vdW-DF-cx predicts that tetragonal Nb2RuMo2 (I4/mmm) has a mean density of states in a window of roughly ±0.2 eV centred on EF of 0.818 states/eV per atom.
DFT-PBEsol predicts that BaRhZn2 (R-3m) has a mean density of states in a window of roughly ±0.2 eV centred on EF of 0.546 states/eV per atom, a shear modulus (VRH average) of 16.08 GPa, a VRH-averaged elastic modulus E of 44.35 GPa, an elastic modulus C11 of 128.9 GPa, an elastic modulus C12 of 64.41 GPa and an elastic modulus C13 of 24.94 GPa.